{"formula": "Ac3VO7", "sg": "P63", "xc": "DFT (r2SCAN)", "theoretical density [g/cc]": 7.73, "E_coh [eV/atom]": 6.61}
{"formula": "CsScO₂", "sg": "P4/nmm", "xc": "r²SCAN+rVV10", "theoretical density [g/cc]": 4.62, "E_compound − E_competing phases [meV per atom]": 3, "E_coh [eV/atom]": 5.63}
{"formula": "NbO(PO₄)", "sg": "P2₁2₁2₁", "xc": "DFT (r2SCAN)", "theoretical density [g/cc]": 3.38, "E_compound − E_competing phases [meV per atom]": -39, "E_coh [eV/atom]": 6.13}
{"formula": "Fe₂OsAlGe₂", "sg": "I4mm", "xc": "DFT (r2SCAN)", "theoretical density [g/cc]": 9.20, "E_compound − E_competing phases [meV per atom]": 117, "E_coh [eV/atom]": 4.89, "N(E_F) [per eV per atom]": 0.45}
{"formula": "Na₂EuInSb₂", "sg": "Pmc2₁", "xc": "r²SCAN+rVV10", "theoretical density [g/cc]": 5.18, "E_compound − E_competing phases [meV per atom]": 58, "E_coh [eV/atom]": 2.81, "N(E_F) [per eV per atom]": 0.40}
{"formula": "Pd₆PtAu₂Cd₉", "sg": "Cmmm", "xc": "DFT (r2SCAN)", "theoretical density [g/cc]": 11.92, "E_compound − E_competing phases [meV per atom]": 11, "E_coh [eV/atom]": 2.99, "N(E_F) [per eV per atom]": 0.30}
{"formula": "Ni₂SbTe₂", "sg": "P6₃/mmc", "xc": "DFT (r2SCAN)", "theoretical density [g/cc]": 7.55, "E_compound − E_competing phases [meV per atom]": -36, "E_coh [eV/atom]": 3.55, "N(E_F) [per eV per atom]": 0.44}
{"formula": "SrGe₂", "sg": "P3̄m1", "xc": "DFT (r2SCAN)", "theoretical density [g/cc]": 5.08, "E_compound − E_competing phases [meV per atom]": -46, "E_coh [eV/atom]": 3.76, "N(E_F) [per eV per atom]": 0.09}
{"formula": "Y3CuO6", "sg": "P-1", "xc": "r²SCAN+U", "theoretical density [g/cc]": 5.50, "E_compound − E_competing phases [meV per atom]": 34}
{"formula": "LiVO₂(OH)₂", "sg": "C2", "xc": "r²SCAN+rVV10", "theoretical density [g/cc]": 2.45, "E_compound − E_competing phases [meV per atom]": 49, "E_coh [eV/atom]": 4.78}
{"formula": "RhIn₃₁Sb₃₂", "sg": "Cm", "xc": "r²SCAN+rVV10", "theoretical density [g/cc]": 5.71, "E_coh [eV/atom]": 2.93, "N(E_F) [per eV per atom]": 0.03}
{"formula": "CsCa₄Nb₅WO₂₀", "sg": "P1̄", "xc": "DFT (r2SCAN)", "theoretical density [g/cc]": 4.47, "E_compound − E_competing phases [meV per atom]": 56, "E_coh [eV/atom]": 6.41}
{"formula": "InAlBr₆", "sg": "R3", "xc": "r²SCAN+rVV10", "theoretical density [g/cc]": 4.47, "E_compound − E_competing phases [meV per atom]": 6, "E_coh [eV/atom]": 3.03}
{"formula": "BaIr₂P₂", "sg": "C2/c", "xc": "DFT (r2SCAN)", "theoretical density [g/cc]": 9.69, "E_compound − E_competing phases [meV per atom]": -83, "E_coh [eV/atom]": 5.62, "N(E_F) [per eV per atom]": 0.26}
{"formula": "Ti2InO", "sg": "C2/m", "case": "no spin", "xc": "DFT (r2SCAN)", "theoretical density [g/cc]": 6.43, "E_coh [eV/atom]": 5.05, "N(E_F) [per eV per atom]": 0.686}
{"formula": "Sc₂S₃", "sg": "P2₁/m", "xc": "r²SCAN+rVV10", "theoretical density [g/cc]": 2.88, "E_compound − E_competing phases [meV per atom]": 73, "E_coh [eV/atom]": 5.67, "measured": "Sc2S3 (Fddd): cohesive energy = 5.71 eV per atom (heats of formation); Sc2S3 (orthorhombic, Fddd): density = 2.91 g/cm³ (298 K)"}
{"formula": "Ba8NiPt7Si8", "sg": "R3", "xc": "DFT (r2SCAN)", "theoretical density [g/cc]": 7.75, "E_compound − E_competing phases [meV per atom]": 5, "E_coh [eV/atom]": 5.09, "N(E_F) [per eV per atom]": 0.21}
{"formula": "Ta₃W₅Mo₄", "sg": "C2/m", "xc": "DFT-PBEsol", "theoretical density [g/cc]": 15.98, "E_compound − E_competing phases [meV per atom]": 8, "N(E_F) [per eV per atom]": 0.40}
{"formula": "MgIn10Se10S6", "sg": "R3m", "xc": "r²SCAN+rVV10", "theoretical density [g/cc]": 5.19, "E_compound − E_competing phases [meV per atom]": 28, "E_coh [eV/atom]": 3.47}
{"formula": "antifluorite Mg₂Ge", "xc": "SCAN", "theoretical density [g/cc]": 3.16, "measured": "density = 3.09 g/cm³ (298 K)"}
{"formula": "NaInSiO₃", "sg": "Cc", "xc": "DFT (r2SCAN)", "theoretical density [g/cc]": 4.02, "E_compound − E_competing phases [meV per atom]": 105, "E_coh [eV/atom]": 4.98}
{"formula": "CeC", "sg": "Fm3̄m", "xc": "DFT (r2SCAN)", "theoretical density [g/cc]": 7.21, "E_compound − E_competing phases [meV per atom]": 123, "E_coh [eV/atom]": 5.99, "N(E_F) [per eV per atom]": 0.57, "measured": "CeC (phase not stated): density = 7.483 g/cm³ (X-ray)"}
{"formula": "La₂YMgSiN₅", "sg": "P1̄", "xc": "r²SCAN+rVV10", "theoretical density [g/cc]": 5.89, "E_compound − E_competing phases [meV per atom]": 93, "E_coh [eV/atom]": 5.87}
{"formula": "HfVTe₄", "sg": "P2/m", "xc": "r²SCAN+rVV10", "theoretical density [g/cc]": 7.27, "E_compound − E_competing phases [meV per atom]": 66, "E_coh [eV/atom]": 4.30, "N(E_F) [per eV per atom]": 0.34}